Computed values

Calculations on HfSiC2 (space group R3m) (under uniaxial strain of +0.5% in the [1-100] direction) with GGA-PBE (remark: doubtful) yield a me* of 0.47 m₀.